Computed values

r2SCAN+rVV10 run on Cs4Ge3I10 (space group I4/mmm) finished: magnetic moment = 0.00 μ_B/atom